Simulation summary

Crystal, Space group, Theory, Remark, Highest phonon wavenumber at q = 0 (without LO–TO splitting) [cm^-1]
Ba3GeSe4, P4/mmm, PET-OMAD-S (machine-learned potential), without LO-TO splitting, 195